Relaxed structures from a DFT study of an ordered alloy with Ir on 1 of 8 Ti sites in TiN (Fm-3m); neutral Ti7IrN8 cell of symmetry Fm-3m, in tension along [100]

They can include metastable forms, forms that only their symmetry keeps from distorting, and reference structures, such as a clean host or a free molecule. Many lattices were held, and may come from another functional.

The crystal with its guest (Ti7IrN8), relaxed in r2SCAN with the lattice free:
{"group": "Fm-3m", "cell": {"a": 8.503}, "sites": [["Ir", "4a", 0, 0, 0], ["N", "8c", 0.25, 0.25, 0.25], ["N", "24e", 0, 0, 0.2556], ["Ti", "4b", 0, 0, 0.5], ["Ti", "24d", 0, 0.25, 0.25]]}

The crystal with its guest (Ti7IrN8), relaxed in r2SCAN with its tensile strain held at 1% and its other strains free:
{"group": "I4/mmm", "cell": {"a": 5.995, "c": 8.588}, "sites": [["Ir", "2a", 0, 0, 0], ["N", "4d", 0, 0.5, 0.25], ["N", "4e", 0, 0, 0.2575], ["N", "8h", 0.2448, 0.2448, 0.5], ["Ti", "2b", 0, 0, 0.5], ["Ti", "4c", 0, 0.5, 0], ["Ti", "8f", 0.25, 0.25, 0.25]]}

The crystal with its guest (Ti7IrN8), relaxed in r2SCAN with its tensile strain held at 2.5% and its other strains free:
{"group": "I4/mmm", "cell": {"a": 5.967, "c": 8.715}, "sites": [["Ir", "2a", 0, 0, 0], ["N", "4d", 0, 0.5, 0.25], ["N", "4e", 0, 0, 0.2654], ["N", "8h", 0.2458, 0.2458, 0.5], ["Ti", "2b", 0, 0, 0.5], ["Ti", "4c", 0, 0.5, 0], ["Ti", "8f", 0.25, 0.25, 0.25]]}

The crystal with its guest (Ti7IrN8), relaxed in r2SCAN with its tensile strain held at 1.75% and its other strains free:
{"group": "I4/mmm", "cell": {"a": 5.981, "c": 8.651}, "sites": [["Ir", "2a", 0, 0, 0], ["N", "4d", 0, 0.5, 0.25], ["N", "4e", 0, 0, 0.2608], ["N", "8h", 0.2453, 0.2453, 0.5], ["Ti", "2b", 0, 0, 0.5], ["Ti", "4c", 0, 0.5, 0], ["Ti", "8f", 0.25, 0.25, 0.25]]}

The crystal with its guest (Ti7IrN8), relaxed in r2SCAN with its tensile strain held at 5% and its other strains free:
{"group": "I4/mmm", "cell": {"a": 5.926, "c": 8.928}, "sites": [["Ir", "2a", 0, 0, 0], ["N", "4d", 0, 0.5, 0.25], ["N", "4e", 0, 0, 0.2751], ["N", "8h", 0.247, 0.247, 0.5], ["Ti", "2b", 0, 0, 0.5], ["Ti", "4c", 0, 0.5, 0], ["Ti", "8f", 0.25, 0.25, 0.25]]}

The crystal with its guest (Ti7IrN8), relaxed in r2SCAN with its tensile strain held at 7.5% and its other strains free:
{"group": "I4/mmm", "cell": {"a": 5.891, "c": 9.14}, "sites": [["Ir", "2a", 0, 0, 0], ["N", "4d", 0, 0.5, 0.25], ["N", "4e", 0, 0, 0.2815], ["N", "8h", 0.2475, 0.2475, 0.5], ["Ti", "2b", 0, 0, 0.5], ["Ti", "4c", 0, 0.5, 0], ["Ti", "8f", 0.25, 0.25, 0.25]]}

The crystal with its guest (Ti7IrN8), relaxed in r2SCAN with its tensile strain held at 10% and its other strains free:
{"group": "I4/mmm", "cell": {"a": 5.865, "c": 9.353}, "sites": [["Ir", "2a", 0, 0, 0], ["N", "4d", 0, 0.5, 0.25], ["N", "4e", 0, 0, 0.2843], ["N", "8h", 0.2475, 0.2475, 0.5], ["Ti", "2b", 0, 0, 0.5], ["Ti", "4c", 0, 0.5, 0], ["Ti", "8f", 0.25, 0.25, 0.25]]}

The crystal with its guest (Ti7IrN8), relaxed in r2SCAN with its tensile strain held at 12.5% and its other strains free:
{"group": "I4/mmm", "cell": {"a": 5.846, "c": 9.566}, "sites": [["Ir", "2a", 0, 0, 0], ["N", "4d", 0, 0.5, 0.25], ["N", "4e", 0, 0, 0.2857], ["N", "8h", 0.2473, 0.2473, 0.5], ["Ti", "2b", 0, 0, 0.5], ["Ti", "4c", 0, 0.5, 0], ["Ti", "8f", 0.25, 0.25, 0.25]]}

The crystal with its guest (Ti7IrN8), relaxed in r2SCAN with its tensile strain held at 15% and its other strains free:
{"group": "I4/mmm", "cell": {"a": 5.829, "c": 9.778}, "sites": [["Ir", "2a", 0, 0, 0], ["N", "4d", 0, 0.5, 0.25], ["N", "4e", 0, 0, 0.2869], ["N", "8h", 0.2471, 0.2471, 0.5], ["Ti", "2b", 0, 0, 0.5], ["Ti", "4c", 0, 0.5, 0], ["Ti", "8f", 0.25, 0.25, 0.25]]}

The crystal with its guest (Ti7IrN8), relaxed in r2SCAN with its tensile strain held at 17.5% and its other strains free:
{"group": "I4/mmm", "cell": {"a": 5.814, "c": 9.991}, "sites": [["Ir", "2a", 0, 0, 0], ["N", "4d", 0, 0.5, 0.25], ["N", "4e", 0, 0, 0.2876], ["N", "8h", 0.2469, 0.2469, 0.5], ["Ti", "2b", 0, 0, 0.5], ["Ti", "4c", 0, 0.5, 0], ["Ti", "8f", 0.25, 0.25, 0.25]]}

The crystal with its guest (Ti7IrN8), relaxed in r2SCAN with its tensile strain held at 20% and its other strains free:
{"group": "I4/mmm", "cell": {"a": 5.799, "c": 10.203}, "sites": [["Ir", "2a", 0, 0, 0], ["N", "4d", 0, 0.5, 0.25], ["N", "4e", 0, 0, 0.2881], ["N", "8h", 0.2466, 0.2466, 0.5], ["Ti", "2b", 0, 0, 0.5], ["Ti", "4c", 0, 0.5, 0], ["Ti", "8f", 0.25, 0.25, 0.25]]}

The crystal with its guest (Ti7IrN8), relaxed in r2SCAN with its tensile strain held at 25% and its other strains free:
{"group": "I4/mmm", "cell": {"a": 5.772, "c": 10.628}, "sites": [["Ir", "2a", 0, 0, 0], ["N", "4d", 0, 0.5, 0.25], ["N", "4e", 0, 0, 0.2884], ["N", "8h", 0.2461, 0.2461, 0.5], ["Ti", "2b", 0, 0, 0.5], ["Ti", "4c", 0, 0.5, 0], ["Ti", "8f", 0.25, 0.25, 0.25]]}

The crystal with its guest (Ti7IrN8), relaxed in r2SCAN with its tensile strain held at 27.5% and its other strains free:
{"group": "I4/mmm", "cell": {"a": 5.76, "c": 10.841}, "sites": [["Ir", "2a", 0, 0, 0], ["N", "4d", 0, 0.5, 0.25], ["N", "4e", 0, 0, 0.2882], ["N", "8h", 0.2459, 0.2459, 0.5], ["Ti", "2b", 0, 0, 0.5], ["Ti", "4c", 0, 0.5, 0], ["Ti", "8f", 0.25, 0.25, 0.25]]}

The crystal with its guest (Ti7IrN8), relaxed in r2SCAN with its tensile strain held at 22.5% and its other strains free:
{"group": "I4/mmm", "cell": {"a": 5.786, "c": 10.416}, "sites": [["Ir", "2a", 0, 0, 0], ["N", "4d", 0, 0.5, 0.25], ["N", "4e", 0, 0, 0.2883], ["N", "8h", 0.2464, 0.2464, 0.5], ["Ti", "2b", 0, 0, 0.5], ["Ti", "4c", 0, 0.5, 0], ["Ti", "8f", 0.25, 0.25, 0.25]]}

The crystal with its guest (Ti7IrN8), relaxed in PBEsol with the lattice free:
{"group": "Fm-3m", "cell": {"a": 8.446}, "sites": [["Ir", "4b", 0, 0, 0.5], ["N", "8c", 0.25, 0.25, 0.25], ["N", "24e", 0, 0, 0.245], ["Ti", "4a", 0, 0, 0], ["Ti", "24d", 0, 0.25, 0.25]]}

The crystal with its guest (Ti7IrN8), relaxed in PBEsol with its tensile strain held at 1% and its other strains free:
{"group": "I4/mmm", "cell": {"a": 5.957, "c": 8.531}, "sites": [["Ir", "2a", 0, 0, 0], ["N", "4d", 0, 0.5, 0.25], ["N", "4e", 0, 0, 0.2564], ["N", "8h", 0.2454, 0.2454, 0.5], ["Ti", "2b", 0, 0, 0.5], ["Ti", "4c", 0, 0.5, 0], ["Ti", "8f", 0.25, 0.25, 0.25]]}

The crystal with its guest (Ti7IrN8), relaxed in PBEsol with its tensile strain held at 2.5% and its other strains free:
{"group": "I4/mmm", "cell": {"a": 5.931, "c": 8.658}, "sites": [["Ir", "2a", 0, 0, 0], ["N", "4d", 0, 0.5, 0.25], ["N", "4e", 0, 0, 0.2632], ["N", "8h", 0.2462, 0.2462, 0.5], ["Ti", "2b", 0, 0, 0.5], ["Ti", "4c", 0, 0.5, 0], ["Ti", "8f", 0.25, 0.25, 0.25]]}

The crystal with its guest (Ti7IrN8), relaxed in PBEsol with its tensile strain held at 5% and its other strains free:
{"group": "I4/mmm", "cell": {"a": 5.893, "c": 8.869}, "sites": [["Ir", "2a", 0, 0, 0], ["N", "4d", 0, 0.5, 0.25], ["N", "4e", 0, 0, 0.2728], ["N", "8h", 0.2473, 0.2473, 0.5], ["Ti", "2b", 0, 0, 0.5], ["Ti", "4c", 0, 0.5, 0], ["Ti", "8f", 0.25, 0.25, 0.25]]}

The crystal with its guest (Ti7IrN8), relaxed in PBEsol with its tensile strain held at 7.5% and its other strains free:
{"group": "I4/mmm", "cell": {"a": 5.86, "c": 9.08}, "sites": [["Ir", "2a", 0, 0, 0], ["N", "4d", 0, 0.5, 0.25], ["N", "4e", 0, 0, 0.2793], ["N", "8h", 0.2479, 0.2479, 0.5], ["Ti", "2b", 0, 0, 0.5], ["Ti", "4c", 0, 0.5, 0], ["Ti", "8f", 0.25, 0.25, 0.25]]}

The crystal with its guest (Ti7IrN8), relaxed in PBEsol with its tensile strain held at 10% and its other strains free:
{"group": "I4/mmm", "cell": {"a": 5.834, "c": 9.291}, "sites": [["Ir", "2a", 0, 0, 0], ["N", "4d", 0, 0.5, 0.25], ["N", "4e", 0, 0, 0.283], ["N", "8h", 0.248, 0.248, 0.5], ["Ti", "2b", 0, 0, 0.5], ["Ti", "4c", 0, 0.5, 0], ["Ti", "8f", 0.25, 0.25, 0.25]]}

The crystal with its guest (Ti7IrN8), relaxed in PBEsol with its tensile strain held at 12.5% and its other strains free:
{"group": "I4/mmm", "cell": {"a": 5.814, "c": 9.502}, "sites": [["Ir", "2a", 0, 0, 0], ["N", "4d", 0, 0.5, 0.25], ["N", "4e", 0, 0, 0.2849], ["N", "8h", 0.2479, 0.2479, 0.5], ["Ti", "2b", 0, 0, 0.5], ["Ti", "4c", 0, 0.5, 0], ["Ti", "8f", 0.25, 0.25, 0.25]]}

The crystal with its guest (Ti7IrN8), relaxed in PBEsol with its tensile strain held at 15% and its other strains free:
{"group": "I4/mmm", "cell": {"a": 5.798, "c": 9.713}, "sites": [["Ir", "2a", 0, 0, 0], ["N", "4d", 0, 0.5, 0.25], ["N", "4e", 0, 0, 0.286], ["N", "8h", 0.2477, 0.2477, 0.5], ["Ti", "2b", 0, 0, 0.5], ["Ti", "4c", 0, 0.5, 0], ["Ti", "8f", 0.25, 0.25, 0.25]]}

The crystal with its guest (Ti7IrN8), relaxed in PBEsol with its tensile strain held at 17.5% and its other strains free:
{"group": "I4/mmm", "cell": {"a": 5.783, "c": 9.924}, "sites": [["Ir", "2a", 0, 0, 0], ["N", "4d", 0, 0.5, 0.25], ["N", "4e", 0, 0, 0.2868], ["N", "8h", 0.2475, 0.2475, 0.5], ["Ti", "2b", 0, 0, 0.5], ["Ti", "4c", 0, 0.5, 0], ["Ti", "8f", 0.25, 0.25, 0.25]]}

The crystal with its guest (Ti7IrN8), relaxed in PBEsol with its tensile strain held at 20% and its other strains free:
{"group": "I4/mmm", "cell": {"a": 5.771, "c": 10.136}, "sites": [["Ir", "2a", 0, 0, 0], ["N", "4d", 0, 0.5, 0.25], ["N", "4e", 0, 0, 0.2873], ["N", "8h", 0.2472, 0.2472, 0.5], ["Ti", "2b", 0, 0, 0.5], ["Ti", "4c", 0, 0.5, 0], ["Ti", "8f", 0.25, 0.25, 0.25]]}

The crystal with its guest (Ti7IrN8), relaxed in PBEsol with its tensile strain held at 25% and its other strains free:
{"group": "I4/mmm", "cell": {"a": 5.743, "c": 10.558}, "sites": [["Ir", "2a", 0, 0, 0], ["N", "4d", 0, 0.5, 0.25], ["N", "4e", 0, 0, 0.2881], ["N", "8h", 0.2468, 0.2468, 0.5], ["Ti", "2b", 0, 0, 0.5], ["Ti", "4c", 0, 0.5, 0], ["Ti", "8f", 0.25, 0.25, 0.25]]}

The crystal with its guest (Ti7IrN8), relaxed in PBEsol with its tensile strain held at 27.5% and its other strains free:
{"group": "I4/mmm", "cell": {"a": 5.731, "c": 10.769}, "sites": [["Ir", "2a", 0, 0, 0], ["N", "4d", 0, 0.5, 0.25], ["N", "4e", 0, 0, 0.2881], ["N", "8h", 0.2465, 0.2465, 0.5], ["Ti", "2b", 0, 0, 0.5], ["Ti", "4c", 0, 0.5, 0], ["Ti", "8f", 0.25, 0.25, 0.25]]}

The crystal with its guest (Ti7IrN8), relaxed in PBEsol with its tensile strain held at 22.5% and its other strains free:
{"group": "I4/mmm", "cell": {"a": 5.756, "c": 10.347}, "sites": [["Ir", "2a", 0, 0, 0], ["N", "4d", 0, 0.5, 0.25], ["N", "4e", 0, 0, 0.2878], ["N", "8h", 0.247, 0.247, 0.5], ["Ti", "2b", 0, 0, 0.5], ["Ti", "4c", 0, 0.5, 0], ["Ti", "8f", 0.25, 0.25, 0.25]]}

The crystal with its guest (Ti7IrN8), relaxed in RPBE with the lattice free:
{"group": "Fm-3m", "cell": {"a": 8.589}, "sites": [["Ir", "4b", 0, 0, 0.5], ["N", "8c", 0.25, 0.25, 0.25], ["N", "24e", 0, 0, 0.2439], ["Ti", "4a", 0, 0, 0], ["Ti", "24d", 0, 0.25, 0.25]]}

The crystal with its guest (Ti7IrN8), relaxed in RPBE with its tensile strain held at 1% and its other strains free:
{"group": "I4/mmm", "cell": {"a": 6.052, "c": 8.675}, "sites": [["Ir", "2a", 0, 0, 0], ["N", "4d", 0, 0.5, 0.25], ["N", "4e", 0, 0, 0.2594], ["N", "8h", 0.2449, 0.2449, 0.5], ["Ti", "2b", 0, 0, 0.5], ["Ti", "4c", 0, 0.5, 0], ["Ti", "8f", 0.25, 0.25, 0.25]]}

The crystal with its guest (Ti7IrN8), relaxed in RPBE with its tensile strain held at 2.5% and its other strains free:
{"group": "I4/mmm", "cell": {"a": 6.022, "c": 8.804}, "sites": [["Ir", "2a", 0, 0, 0], ["N", "4d", 0, 0.5, 0.25], ["N", "4e", 0, 0, 0.2673], ["N", "8h", 0.2463, 0.2463, 0.5], ["Ti", "2b", 0, 0, 0.5], ["Ti", "4c", 0, 0.5, 0], ["Ti", "8f", 0.25, 0.25, 0.25]]}

The crystal with its guest (Ti7IrN8), relaxed in RPBE with its tensile strain held at 5% and its other strains free:
{"group": "I4/mmm", "cell": {"a": 5.982, "c": 9.018}, "sites": [["Ir", "2a", 0, 0, 0], ["N", "4d", 0, 0.5, 0.25], ["N", "4e", 0, 0, 0.2755], ["N", "8h", 0.2474, 0.2474, 0.5], ["Ti", "2b", 0, 0, 0.5], ["Ti", "4c", 0, 0.5, 0], ["Ti", "8f", 0.25, 0.25, 0.25]]}

The crystal with its guest (Ti7IrN8), relaxed in RPBE with its tensile strain held at 1.75% and its other strains free:
{"group": "I4/mmm", "cell": {"a": 6.037, "c": 8.739}, "sites": [["Ir", "2a", 0, 0, 0], ["N", "4d", 0, 0.5, 0.25], ["N", "4e", 0, 0, 0.2637], ["N", "8h", 0.2457, 0.2457, 0.5], ["Ti", "2b", 0, 0, 0.5], ["Ti", "4c", 0, 0.5, 0], ["Ti", "8f", 0.25, 0.25, 0.25]]}

The crystal with its guest (Ti7IrN8), relaxed in RPBE with its tensile strain held at 1.38% and its other strains free:
{"group": "I4/mmm", "cell": {"a": 6.044, "c": 8.707}, "sites": [["Ir", "2a", 0, 0, 0], ["N", "4d", 0, 0.5, 0.25], ["N", "4e", 0, 0, 0.2617], ["N", "8h", 0.2453, 0.2453, 0.5], ["Ti", "2b", 0, 0, 0.5], ["Ti", "4c", 0, 0.5, 0], ["Ti", "8f", 0.25, 0.25, 0.25]]}

The crystal with its guest (Ti7IrN8), relaxed in RPBE with its tensile strain held at 7.5% and its other strains free:
{"group": "I4/mmm", "cell": {"a": 5.947, "c": 9.233}, "sites": [["Ir", "2a", 0, 0, 0], ["N", "4d", 0, 0.5, 0.25], ["N", "4e", 0, 0, 0.2811], ["N", "8h", 0.2478, 0.2478, 0.5], ["Ti", "2b", 0, 0, 0.5], ["Ti", "4c", 0, 0.5, 0], ["Ti", "8f", 0.25, 0.25, 0.25]]}

The crystal with its guest (Ti7IrN8), relaxed in RPBE with its tensile strain held at 10% and its other strains free:
{"group": "I4/mmm", "cell": {"a": 5.921, "c": 9.448}, "sites": [["Ir", "2a", 0, 0, 0], ["N", "4d", 0, 0.5, 0.25], ["N", "4e", 0, 0, 0.2842], ["N", "8h", 0.2479, 0.2479, 0.5], ["Ti", "2b", 0, 0, 0.5], ["Ti", "4c", 0, 0.5, 0], ["Ti", "8f", 0.25, 0.25, 0.25]]}

The crystal with its guest (Ti7IrN8), relaxed in RPBE with its tensile strain held at 12.5% and its other strains free:
{"group": "I4/mmm", "cell": {"a": 5.9, "c": 9.663}, "sites": [["Ir", "2a", 0, 0, 0], ["N", "4d", 0, 0.5, 0.25], ["N", "4e", 0, 0, 0.2857], ["N", "8h", 0.2477, 0.2477, 0.5], ["Ti", "2b", 0, 0, 0.5], ["Ti", "4c", 0, 0.5, 0], ["Ti", "8f", 0.25, 0.25, 0.25]]}

The crystal with its guest (Ti7IrN8), relaxed in RPBE with its tensile strain held at 15% and its other strains free:
{"group": "I4/mmm", "cell": {"a": 5.883, "c": 9.877}, "sites": [["Ir", "2a", 0, 0, 0], ["N", "4d", 0, 0.5, 0.25], ["N", "4e", 0, 0, 0.2866], ["N", "8h", 0.2475, 0.2475, 0.5], ["Ti", "2b", 0, 0, 0.5], ["Ti", "4c", 0, 0.5, 0], ["Ti", "8f", 0.25, 0.25, 0.25]]}

The crystal with its guest (Ti7IrN8), relaxed in RPBE with its tensile strain held at 17.5% and its other strains free:
{"group": "I4/mmm", "cell": {"a": 5.867, "c": 10.092}, "sites": [["Ir", "2a", 0, 0, 0], ["N", "4d", 0, 0.5, 0.25], ["N", "4e", 0, 0, 0.2872], ["N", "8h", 0.2472, 0.2472, 0.5], ["Ti", "2b", 0, 0, 0.5], ["Ti", "4c", 0, 0.5, 0], ["Ti", "8f", 0.25, 0.25, 0.25]]}

The crystal with its guest (Ti7IrN8), relaxed in RPBE with its tensile strain held at 20% and its other strains free:
{"group": "I4/mmm", "cell": {"a": 5.853, "c": 10.307}, "sites": [["Ir", "2a", 0, 0, 0], ["N", "4d", 0, 0.5, 0.25], ["N", "4e", 0, 0, 0.2875], ["N", "8h", 0.247, 0.247, 0.5], ["Ti", "2b", 0, 0, 0.5], ["Ti", "4c", 0, 0.5, 0], ["Ti", "8f", 0.25, 0.25, 0.25]]}

The crystal with its guest (Ti7IrN8), relaxed in RPBE with its tensile strain held at 25% and its other strains free:
{"group": "I4/mmm", "cell": {"a": 5.824, "c": 10.736}, "sites": [["Ir", "2a", 0, 0, 0], ["N", "4d", 0, 0.5, 0.25], ["N", "4e", 0, 0, 0.2877], ["N", "8h", 0.2464, 0.2464, 0.5], ["Ti", "2b", 0, 0, 0.5], ["Ti", "4c", 0, 0.5, 0], ["Ti", "8f", 0.25, 0.25, 0.25]]}

The crystal with its guest (Ti7IrN8), relaxed in RPBE with its tensile strain held at 27.5% and its other strains free:
{"group": "I4/mmm", "cell": {"a": 5.812, "c": 10.951}, "sites": [["Ir", "2a", 0, 0, 0], ["N", "4d", 0, 0.5, 0.25], ["N", "4e", 0, 0, 0.2874], ["N", "8h", 0.2462, 0.2462, 0.5], ["Ti", "2b", 0, 0, 0.5], ["Ti", "4c", 0, 0.5, 0], ["Ti", "8f", 0.25, 0.25, 0.25]]}

The crystal with its guest (Ti7IrN8), relaxed in RPBE with its tensile strain held at 22.5% and its other strains free:
{"group": "I4/mmm", "cell": {"a": 5.838, "c": 10.521}, "sites": [["Ir", "2a", 0, 0, 0], ["N", "4d", 0, 0.5, 0.25], ["N", "4e", 0, 0, 0.2877], ["N", "8h", 0.2467, 0.2467, 0.5], ["Ti", "2b", 0, 0, 0.5], ["Ti", "4c", 0, 0.5, 0], ["Ti", "8f", 0.25, 0.25, 0.25]]}
